gas-phase ligand exchange SiF₂(CH₃)(N(CH₃)₂) + HF → SiF₃N(CH₃)₂ + CH₄; ωB97M-V//ωB97X-D3(BJ); Eckart tunneling factor at the highest transition state (100 °C): 1.8; Eckart tunneling factor at the highest transition state (200 °C): 1.4; Eckart tunneling factor at the highest transition state (300 °C): 1.3; Eckart tunneling factor at the highest transition state (400 °C): 1.2
the gas-phase protolysis SiBr4 + CH3SH → SiBr3SCH3 + HBr; ωB97M-V//ωB97X-D3(BJ); Eckart tunneling factor at the highest transition state (100 °C): 1.1; Eckart tunneling factor at the highest transition state (200 °C): 1.1; Eckart tunneling factor at the highest transition state (300 °C): 1; Eckart tunneling factor at the highest transition state (400 °C): 1
Ti(CH₃CH(CH₃)O)3(SiH₃) + CH₃CH(CH₃)OH product channel of the gas-phase Ti(CH₃CH(CH₃)O)4 + SiH₄ reaction; ωB97M-V//ωB97X-D3(BJ); Eckart tunneling factor at the highest transition state (100 °C): 2; Eckart tunneling factor at the highest transition state (200 °C): 1.5; Eckart tunneling factor at the highest transition state (300 °C): 1.3; Eckart tunneling factor at the highest transition state (400 °C): 1.2
gas-phase protolysis Ti(N(CH3)2)2Cl2 + CH3OH → Ti(N(CH3)2)(CH3O)Cl2 + HN(CH3)2; ωB97M-V//ωB97X-D3(BJ); Eckart tunneling factor at the highest transition state (100 °C): 1; Eckart tunneling factor at the highest transition state (200 °C): 1; Eckart tunneling factor at the highest transition state (300 °C): 1; Eckart tunneling factor at the highest transition state (400 °C): 1
gas-phase reaction Hf(MeCp)2(CH3)2 + Si(OH)(CH3)(OSiH3)2 → Hf(OSi(CH3)(OSiH3)2)(MeCp)2(CH3) + CH4, second reactant: a molecular model of a silanol beside a methyl; surface modeled: a low-k organosilicate; ωB97M-V//ωB97X-D3(BJ); Eckart tunneling factor at the highest transition state (100 °C): 1; Eckart tunneling factor at the highest transition state (200 °C): 1; Eckart tunneling factor at the highest transition state (300 °C): 1; Eckart tunneling factor at the highest transition state (400 °C): 1
gas-phase proton-transfer reaction SiF₂I₂ + HI → SiFI₃ + HF; ωB97M-V//ωB97X-D3(BJ); Eckart tunneling factor at the highest transition state (100 °C): 1; Eckart tunneling factor at the highest transition state (200 °C): 1; Eckart tunneling factor at the highest transition state (300 °C): 1; Eckart tunneling factor at the highest transition state (400 °C): 1
the gas-phase protolysis TiCpCl2F + HF → TiCpClF2 + HCl; ωB97M-V//ωB97X-D3(BJ); Eckart tunneling factor at the highest transition state (100 °C): 1.1; Eckart tunneling factor at the highest transition state (200 °C): 1.1; Eckart tunneling factor at the highest transition state (300 °C): 1.1; Eckart tunneling factor at the highest transition state (400 °C): 1
gas-phase formation of BBr₂I and AlBrI₂ from BBr₃ and AlI₃ via ligand exchange; ωB97M-V//ωB97X-D3(BJ); Eckart tunneling factor at the highest transition state (100 °C): 1; Eckart tunneling factor at the highest transition state (200 °C): 1; Eckart tunneling factor at the highest transition state (300 °C): 1; Eckart tunneling factor at the highest transition state (400 °C): 1
the gas-phase protolysis MoOF4 + (CH3)3CNH2 → MoO((CH3)3CNH)F3 + HF; ωB97M-V//ωB97X-D3(BJ); Eckart tunneling factor at the highest transition state (100 °C): 1; Eckart tunneling factor at the highest transition state (200 °C): 1; Eckart tunneling factor at the highest transition state (300 °C): 1; Eckart tunneling factor at the highest transition state (400 °C): 1
the gas-phase ligand exchange WHF5 + SiH4 → WH2F4 + SiH3F; ωB97M-V//ωB97X-D3(BJ); Eckart tunneling factor at the highest transition state (100 °C): 1; Eckart tunneling factor at the highest transition state (200 °C): 1; Eckart tunneling factor at the highest transition state (300 °C): 1; Eckart tunneling factor at the highest transition state (400 °C): 1
gas-phase protolysis MoH2Cp2 + HN(CH3)2 → MoH(N(CH3)2)Cp2 + H2; ωB97M-V//ωB97X-D3(BJ); Eckart tunneling factor at the highest transition state (100 °C): 1.2; Eckart tunneling factor at the highest transition state (200 °C): 1.1; Eckart tunneling factor at the highest transition state (300 °C): 1.1; Eckart tunneling factor at the highest transition state (400 °C): 1.1
gas-phase abstraction pathway from Ta(CH₃)₃Cl₂ + Br to Ta(CH₂)(CH₃)₂Cl₂ + HBr; ωB97M-V//ωB97X-D3(BJ); Eckart tunneling factor at the highest transition state (100 °C): 1; Eckart tunneling factor at the highest transition state (200 °C): 1; Eckart tunneling factor at the highest transition state (300 °C): 1; Eckart tunneling factor at the highest transition state (400 °C): 1